AgP2ScSe6 (P-31c, trigonal), freestanding sheet, 3L; HSE06+D3 (remark: doubtful: the cell may not be fully relaxed); computed direct band gap: 2.691 eV
AgCl3Mg(110) slab (P2_1/m, monoclinic), 13.1 Å slab; HISS; computed direct band gap: 4.902 eV
Al2BP3 (Imm2, orthorhombic); GGA-PBEsol; computed direct band gap: 0.968 eV
Pb4Se5Sn(100) slab (C2/m, monoclinic), 18.6 Å slab; r2SCAN-L; computed direct band gap: 0.579 eV
Rb2S4ScY(11-20) slab (P-3m1, trigonal), 5.9 Å slab; HSE; computed direct band gap: 2.673 eV
CsHg2InSe4(100) slab (I222, orthorhombic), 13.7 Å slab; r²SCAN; computed direct band gap: 2.065 eV
HHfN(110) slab (F-43m, cubic), 8.7 Å slab; TASK; computed direct band gap: 2.633 eV
AsCoTe(001) slab (P2_13, cubic), 8.9 Å slab; HSE; computed direct band gap: 1.037 eV